compound, system, functional, sphere-integrated magnetisation of the outermost cobalt atoms [μB]
L21 Co2ZnGe(100) surface, a half layer of ZnGe termination above 2 Co, r2SCAN, 1.19